Computed values

An O atom (bonded to 2 In and 1 Ga; 3.26 Å from the defect) at interstitial H (charge +1; as a hydroxyl; nearest metals In at 2.6 Å, In at 2.6 Å, In at 2.6 Å, In at 2.8 Å and In at 3.2 Å) in amorphous In-Ga oxide (In:Ga = 3:1) was studied in r2SCAN meta-GGA (remark: such values missed their lab check; a learned potential made the glass; includes a lasting rearrangement of the glass), where its quadrupole coupling C_Q of ¹⁷O equals 5.60 MHz and its field-gradient asymmetry η equals 0.12.

A Si atom (bonded to 2 Si at 2.34 to 2.36 Å and 1 Ge at 2.49 Å; 2.1 Å from the defect's centre; 7.8 Å into the Si0.75Ge0.25 from the interface) at a Si vacancy (charge -1; spin moment 1 μB; 8.9 Å into the Si0.75Ge0.25 from the interface) in a stack of SiO2-capped Si0.75Ge0.25(001) pseudomorphically strained to silicon was studied in PBEsol ΔSCF on HSE06 geometries (remark: atoms' shifts narrowly missed their lab check; one small model of the interface; the alloy is an ordered stand-in; the frozen core made Si's shifts 12% too large in test molecules), where its initial-state part of the Si 2p shift (relative to the mean line inside the Si0.75Ge0.25 without the defect) equals -0.27 eV and its final-state (screening) part of the Si 2p shift (relative to the mean line inside the Si0.75Ge0.25 without the defect) equals -0.28 eV.

Within rev-vdW-DF2, the reaction Ti(CH3)2Cp2* → Ti(CH2)(CH3)Cp2* + H* on Si-terminated C54-TiSi2(111) precovered with 17.6 Ti per nm² (lateral cell area: 1.82 nm²) (remark: this method missed its lab check on clean surfaces' barriers; the program warned about an electronic state) is found to have an energy of the transition state relative to the gas-phase reactant of -2.58 eV.

TaSi2 (P6222) (C40 structure, in shear on (0001) along [-12-10], other stresses relaxed) was studied in r2SCAN meta-GGA, where its true shear stress (at 1.4% shear strain) equals 2.11 GPa, its true shear stress (at 3.5% shear strain) equals 5.24 GPa, its true shear stress (at 7% shear strain) equals 10.3 GPa, its true shear stress (at 10.5% shear strain) equals 14.9 GPa, its true shear stress (at 14% shear strain) equals 18.8 GPa and its true shear stress (at 17.5% shear strain) equals 21.4 GPa.

Within DD-PBE0 on HSE06 geometries, Ni on Al's site in alpha-Al2O3 (R-3c) (charge -1, spin 1, about C3 symmetry, nucleus: Al with 6 O at 1.86 to 1.98 Å, 3.49 Å from the atom with the most spin, mean of 3 alike) is found to have a quadrupole coupling eQVzz/h of ²⁷Al of -4.11 MHz and a net spin on the atom (in its Voronoi cell) of 0.001 electrons.

The vacancy-carbon pair (V_Si–C_Si) in 3C-silicon carbide (F-43m, cubic) (lowest-energy configuration for each charge state) was studied in HSE06 hybrid DFT (remark: the spin is unsure; not checked against measurements), where its transition level above valence band (0/-1) equals 1.50 eV, its pressure coefficient of the transition level's height above the valence band (0/-1) equals -6 meV/GPa and its pressure coefficient of the transition level's depth below the conduction band (0/-1) equals 3 meV/GPa.

Within ωB97X-D3(BJ), the protonolysis channel of the gas-phase SnCl4 + (CH3)2NNH2 reaction leading to Sn(CH3N(CH3)NH)Cl3 + HCl is found to have a Sn-Cl distance (reacting bond in the first reactant) of 2.28 Å, a Sn-Cl Mayer bond order (reacting bond in the first reactant) of 1.04, a Hirshfeld charge on the Sn in the first reactant of 0.56 e, a H-N distance (reacting bond in the second reactant) of 1.01 Å and a H-N Mayer bond order (reacting bond in the second reactant) of 0.99.

Cl migration by the interstitial mechanism in Ti2AlN (P63/mmc) was studied in RPBE on rescaled r²SCAN geometries (remark: not checked against measurements), where its migration barrier for diffusion in three dimensions (without zero-point energy) equals 4.68 eV and its migration barrier for diffusion in three dimensions (with zero-point energy from r2SCAN) equals 4.67 eV.

Within optB88-vdW//rev-vdW-DF2, the reaction N2H4* → 2 NH2* on Rh(111) precovered with 1.9 (MeCp) per nm² (lateral cell area: 1.57 nm²) (remark: the same calculation in rev-vdW-DF2 missed its lab check on clean surfaces' barriers; any barrier to entering the layer is left out) is found to have an energy of the transition state relative to the gas-phase reactant of -0.81 eV.

A Ga atom (bonded to 5 O at 1.89 to 2.06 Å) in amorphous phase of In-Ga-Zn-O with 2:3:1 cation stoichiometry (no defects, quench #8) was studied in HSE06 on r²SCAN geometries (remark: such values missed their lab check; a learned potential made the glass; the sign means little, as η is near 1), where its quadrupole coupling C_Q of ⁷¹Ga equals 7.4 MHz.

Si at the Σ19 (116)[1-10] symmetric tilt grain boundary in bcc W (substituting for W 0.9 Å from the boundary plane, one solute atom per 0.62 nm²) was studied in r2SCAN meta-GGA (remark: this method missed its lab check), where its segregation energy from a substitutional site in bulk W (negative if bound) equals -1.91 eV.

Within optB88-vdW//rev-vdW-DF2, C2* → 2 C* on the Si-terminated Mo5Si3(110) surface (remark: the same calculation in rev-vdW-DF2 missed its lab check) is found to have an activation barrier from the adsorbed reactant of 1.71 eV.

Within HSE06 hybrid DFT, the vacancy-scandium pair (V_O–Sc_Zr) in monoclinic zirconium oxide (P21/c, monoclinic) (charge 0, spin 1/2, on the O site with 3 Zr at a mean 2.09 Å, about C1 symmetry, nucleus: O with 4 Zr at 2.11 to 2.28 Å, 4.97 Å from the atom with the most spin) is found to have an isotropic ¹⁷O hyperfine coupling a of -6.30 MHz, an axial ¹⁷O hyperfine coupling b (A∥ = a + 2b) of -1.20 MHz, a net spin on the atom (in its Voronoi cell) of 0.009 electrons, a net s spin on the atom (in its PAW sphere) of 0.001 electrons and a net p spin on the atom (in its PAW sphere) of 0.004 electrons.

tetragonal P42/nmc Hf0.5Zr0.5O2 with Sc and P substituting 6.25% and 6.25% of the cations, respectively (fully relaxed, single Hf14Zr14Sc2P2O64 SQS) was studied in HSE06 on r²SCAN+rVV10 geometries (remark: not checked against measurements; the tetragonal cell is distorted, and is tetragonal only on average), where its calculated band gap (counting any defect levels) equals 5.85 eV.

An O atom (bonded to 1 In and 2 Ga; 3.34 Å from the defect) at an O vacancy (charge +2; the missing O was bonded to 1 In and 3 Ga; nearest metals In at 2.0 Å, Ga at 2.3 Å, Ga at 2.3 Å, Ga at 2.6 Å and Ga at 3.4 Å) in amorphous phase of In-Ga-Zn-O with 1:2:1 cation stoichiometry was studied in r2SCAN meta-GGA (remark: such values missed their lab check; a learned potential made the glass; includes a lasting rearrangement of the glass), where its quadrupole coupling C_Q of ¹⁷O equals 6.61 MHz and its field-gradient asymmetry η equals 0.34.

A vanadium substitutional in diamond-cubic germanium (lowest-energy configuration for each charge state) was studied in r2SCAN meta-GGA, where its relaxation volume (charge -1, Fermi level at the valence band top) equals 4.6 Å³, its relaxation volume (charge -1, Fermi level at the conduction band bottom) equals -2.9 Å³, its slope of the formation energy with tensile biaxial strain in the (001) plane (charge -1, Fermi level at the valence band top) equals -27 meV/% and its slope of the formation energy with tensile strain under uniaxial stress along [110] (charge -1, Fermi level at the valence band top) equals -13 meV/%.

a perovskite BaZrO3 supercell of 8 formula units with 2 Ba replaced by Nd and another 1 Ba removed (most stable configuration found, relaxed to zero stress, Pmm2, apc ≤ bpc ≤ cpc) was studied in DFT-LDA (remark: the same calculation in PBEsol on the r2SCAN+rVV10 structure missed its lab check), where its optical permittivity along a equals 4.82, its optical permittivity along b equals 4.90 and its optical permittivity along c equals 4.89.

Within LAK on r²SCAN geometries, an O atom (of a hydroxyl; neighbours Zn at 1.91 Å (which has 5 O), In at 2.15 Å (6 O), In at 2.59 Å (6 O); H at 0.999 Å; 1.0 Å from the defect) at interstitial H (charge -1; as a hydroxyl; nearest metals Zn at 2.3 Å, In at 2.4 Å, In at 2.5 Å, In at 3.0 Å and In at 3.2 Å) in amorphous phase of In-Ga-Zn-O with 3:1:1 cation stoichiometry (remark: such values missed their lab check; a learned potential made the glass; it may ionize in a larger cell; metals trap two of the electrons, and in HSE06 such forms are almost never as stable as charge +1; the sign means little, as η is near 1) is found to have a quadrupole coupling C_Q of ¹⁷O of -4.45 MHz and a field-gradient asymmetry η of 0.84.

Within r²SCAN molecular dynamics, the recoil ejection of C from the surface of free sheet of graphene (kick 25° from the outward normal at a random open azimuth to the C atom, which has 3 C-C bonds to the surface and is outermost, 3.91 nm² cell at 0 K, one trajectory after a recoil of 22.07 eV) is found to have a rise of the C (at 3.43 fs) of 0.57 Å, a rise of the C (at 6.77 fs) of 1.08 Å, a rise of the C (at 10.79 fs) of 1.58 Å, a rise of the C (at 14.86 fs) of 2.01 Å, a rise of the C (at 20.75 fs) of 2.52 Å and a rise of the C (at 27.84 fs) of 3.02 Å.

The etch step (*Si)SiF3 + Br(g) → *Si• + SiBrF3(g) (Br• breaking the last Si-Si back bond; once the site has reacted with 2 F2) on Si(100)-(2×1) surface with every surface dimer terminated by one F per atom (A = 1.18 nm² per surface cell) was studied in transition-state theory on HSE06-D3(BJ)//r²SCAN+rVV10 with a ωB97M-V cluster correction (remark: r2SCAN+rVV10 missed its lab check on barriers; a barrierless path may exist; its electronic state is in doubt; semilocal DFT tends to lower or remove radicals' barriers; without the halogen atom's spin-orbit coupling), where its log10 of the rate of crossing the barrier in s⁻¹ (from the gas at 1 Torr, per free site, 25 °C) equals -3.8, its log10 of the rate of crossing the barrier in s⁻¹ (from the gas at 1 Torr, per free site, 250 °C) equals -0.4 and its log10 of the rate of crossing the barrier in s⁻¹ (from the gas at 1 Torr, per free site, 600 °C) equals 1.4.

An O atom (bonded to 3 Ga; 2.62 Å from the defect) at an O vacancy (charge 0; the missing O was bonded to 3 Ga; nearest metals Ga at 1.4 Å, Ga at 1.8 Å, Ga at 2.2 Å, Ga at 2.8 Å and Ga at 3.0 Å) in glassy Ga2O3 was studied in LAK on r²SCAN geometries (remark: such values missed their lab check; a learned potential made the glass), where its quadrupole coupling C_Q of ¹⁷O equals 5.18 MHz.

Within TASK, substitutional P on the Si site near the interface in the HfO2/SiO2/Si0.75Ge0.25(001) stack, Si0.75Ge0.25 strained to Si (2.1 Å from interface 1 into the Si0.75Ge0.25, whose upper (001) face abuts SiO2) (remark: one site in one model; one charge is only metastable; includes a wider rearrangement of the stack; the same calculation in HSE06 missed its lab check) is found to have a transition level above valence band of Si0.75Ge0.25 (0/-1) of 0.94 eV.

(Ca, W) co-doped monoclinic Hf0.5Zr0.5O2 (P21/c) with 3.12% Ca and 3.12% W on the cation sites (fully relaxed, single Hf15Zr15CaWO64 SQS) was studied in r²SCAN+rVV10 (remark: not checked against measurements), where its Hill bulk modulus equals 170 GPa and its Hill shear modulus equals 96 GPa.

A free-standing 0.62 nm thick (110) film of cobalt monosilicide (P213, cubic) (12-layer slab, both surfaces Si-terminated, cut 0.58 Å above the underlying Co/Si layer, 3.7 O atoms/nm² ordered on the upper surface only, T = 300 K, transport along [001]) was studied in r2SCAN meta-GGA (remark: not checked against measurements; magnetic here, unlike the bulk, perhaps spuriously; functionals differ widely on its moments), where its ballistic conductance per width equals 0.804 G₀/nm, its ballistic conductance per cross-sectional area equals 0.100 ×10¹⁵ S/m², its ratio to the bulk's ballistic conductance per area equals 1.53, its ratio to the bulk's conductivity (at the same constant relaxation time) equals 2.57, its share of the ballistic conductance in the majority spin channel equals 100 % and its ratio to the clean film's ballistic conductance (along the same crystal direction) equals 0.456.